First-principles data

At the DFT (PBEsol) level, Co$_2$NiIr$_2$Al$_5$ (P$\bar{1}$) shows a heat of formation of -0.74 eV atom⁻¹.
At the OFR2 level, CrPt$_7$ (Fm$\bar{3}$m) shows a net spin moment of 0.46 Bohr magnetons per atom.
According to r2SCAN meta-GGA, CoInAl$_2$ (Cmcm) has a D(E) averaged from about 0.2 eV below to about 0.2 eV above E$_F$ of 0.382 states/eV per atom, a G$_{VRH}$ of 49.62 GPa, a Young's modulus (Voigt–Reuss–Hill average) of 128.8 GPa, a polycrystalline Poisson's ratio ν (Hill average) of 0.298, a longitudinal sound speed in the polycrystalline material of 5.385 km s⁻¹ and a S-wave velocity of the polycrystalline material of 2.888 km s⁻¹.
At the DFT (PBEsol) level, WNbSi$_3$C$_5$ (P3m1) shows a D(E) averaged from about 0.2 eV below to about 0.2 eV above E$_F$ of 0.315 states/eV per atom.